[DFT-HSE06] monoclinic As2 La1 (space group P2_1/c), (001) facet, thickness t = 5.1 Å: electron affinity = 3.1 eV
[DFT (LDA)] tetragonal Ni1 Pd1 Rh8 Ti6 (space group I4/mmm) (remark: doubtful: the average over energy may be far from the value at the Fermi level itself, and can even change the other way): density of states within about 0.4 eV of the Fermi level = 0.813 states/eV per atom
[WC] orthorhombic Si1 Ti5 (space group Cmmm), molybdenum incorporated on the titanium sublattice (MoTi) (site 1 of 3), substitution level 1/30 (remark: doubtful: it includes the strain energy of another functional's geometry): substitution energy = 0.2 eV
[MACE-MPA-0 (machine-learned potential)] monoclinic ordered Zn0.5Hg0.5Se (space group Cm): volume = 27 Å³ per atom
[DFT-HSE06] rhombohedral Ni1 Pt3 (space group R-3m), (11-20) facet, thickness t = 5.4 Å: work function = 5.1 eV
[HSE12s] tetragonal Mo1 N1 Ta1 (space group P4/nmm), (110) facet, thickness t = 4.3 Å: density of states within about 0.2 eV of the Fermi level = 0.371 states/eV per atom
[DFT-PBEsol] Zr2S3 (space group C2/m), neutral Zr vacancy (site 3 of 3), 30-atom cell, S-rich: formation energy = -0.9 eV
[DFT-HSE06] tetragonal Au3 Mg2 Ti1 (space group P4/mmm), (101) facet, thickness t = 6.0 Å: largest spin moment on one atom = 1.280 μB
[SCAN+rVV10] cubic ordered Li2RhAl0.25Ga0.75 (space group P-43m) (remark: doubtful: the cell isn't fully relaxed): reflectance at 589 nm = 68.58 %, refractive index at 589 nm = 1.734, extinction coefficient at 589 nm = 3.820, refractive index at 193 nm = 1.138, extinction coefficient at 193 nm = 1.120
[HSE03] Ir3Pt (space group R-3m): density of states within about 0.2 eV of the Fermi level = 0.820 states/eV per atom, mean Fermi velocity = 6.494 10⁵ m/s
[DFT-PBEsol] monoclinic Ag1 Al1 (space group C2/m), (100) facet, thickness t = 12.2 Å: density of states within about 0.2 eV of the Fermi level = 0.397 states/eV per atom
[DFT-PBEsol] orthorhombic Ag1 Ca4 Cu1 N2 (space group Amm2), (010) facet, thickness t = 5.3 Å: computed band gap = 0.0 eV